Computed values

Fe9Al2Ga (P-3m1)
functional: mBEEF
remark: doubtful: it includes the strain energy of another functional's geometry
mixing enthalpy with respect to Pm-3m Fe3Ga and Pm-3m Fe3Al: 1.422 meV/atom